Computed values

* ZnRuS4 (P21/c): HSE06 calculated bandgap 1.38 eV